Crystal, Space group, Method, Remark, Result
TaAgCu4, #216, vdW-DF, without LO-TO splitting, highest phonon wavenumber at q = 0 (without LO–TO splitting) 362 cm^-1
Sc3RuPt2, #12, DFT (r2SCAN), -, atomic volume 17.1 Å³/atom